According to DFT (r2SCAN), a (110)-oriented pyrochlore neodymium zirconate surface has a surface energy per unit area of 1.41 J/m^2.

According to DFT (r2SCAN), the (010) surface of Ca15PbGe16O48 (Cm) has a surface energy per unit area of 1.25 J/m^2.

According to DFT (r2SCAN), a (10-11)-oriented RbLuSe2 surface (R-3m) has a surface energy per unit area of 0.48 J/m^2.

According to DFT (r2SCAN), a (321)-oriented Co9Si4B2 surface (I-42m) has a surface energy per unit area of 2.45 J/m^2.

At the DFT (r2SCAN) level, the (10-14) surface of Hf4N3 (R3m) shows a surface energy per unit area of 2.05 J/m^2.

According to DFT (r2SCAN), a (131)-oriented Ti3CrCo2 surface (Cmmm) (no spin) has a surface energy per unit area of 2.51 J/m^2.

At the DFT (r2SCAN) level, the (11-1) surface of Ta18MoGe11 (C2) shows a surface energy per unit area of 1.93 J/m^2.

At the DFT (r2SCAN) level, the (110) surface of SiPN3 (Cc) (remark: may be polar) shows a surface energy per unit area of 1.85 J/m^2.

According to DFT (r2SCAN), a (311)-oriented Sc5O7 surface (C2/m) has a surface energy per unit area of 1.06 J/m^2.

According to DFT (r2SCAN), the (001) surface of Cu9Al27SbAs17Se18 (Pmm2) (remark: may be polar) has a surface energy per unit area of 0.54 J/m^2.

According to DFT (r2SCAN), the (100) surface of ZnSc2O4 (Fd-3m) has a surface energy per unit area of 1.25 J/m^2.

At the DFT (r2SCAN) level, a (121)-oriented olivine-type NaSmGeO4 surface shows a surface energy per unit area of 1.08 J/m^2.

At the DFT (r2SCAN) level, a (102)-oriented Co5Ru11 surface (P4/mmm) shows a surface energy per unit area of 2.69 J/m^2.

At the DFT (r2SCAN) level, the (22-1) surface of HgZn2Se3 (Cc) shows a surface energy per unit area of 0.43 J/m^2.

According to DFT (r2SCAN), a (010)-oriented CsTmSiS4 surface (P2_12_12_1) has a surface energy per unit area of 0.26 J/m^2.

At the DFT (r2SCAN) level, the (110) surface of Bi2O2S (Pnnm) (remark: perhaps lowered by a distortion) shows a surface energy per unit area of 0.56 J/m^2.

At the DFT (r2SCAN) level, a (110)-oriented ZnIn2SnP4 surface (I-42m) shows a surface energy per unit area of 0.76 J/m^2.

According to DFT (r2SCAN), a (10-10)-oriented Hf4GaN2 surface (P6_3/mmc) has a surface energy per unit area of 1.86 J/m^2.

At the r2SCAN+rVV10 level, a (331)-oriented half-Heusler MgCuSb surface shows a surface energy per unit area of 1.10 J/m^2.

At the r2SCAN+rVV10 level, the (122) surface of PbTiO3 (Amm2) shows a surface energy per unit area of 1.20 J/m^2.

At the DFT (r2SCAN) level, a (107)-oriented Ni3Pt4 surface (I4/mmm) shows a surface energy per unit area of 1.76 J/m^2.

According to r2SCAN+rVV10, a (100)-oriented NiGeSb surface (P2_1/c) (no spin) has a surface energy per unit area of 1.04 J/m^2.

At the DFT (r2SCAN) level, a (001)-oriented Mg2Ni4C surface (I4_1/amd) (no spin) shows a surface energy per unit area of 1.48 J/m^2.

According to DFT (r2SCAN), a (121)-oriented LiRh3 surface (Imm2) has a surface energy per unit area of 2.14 J/m^2.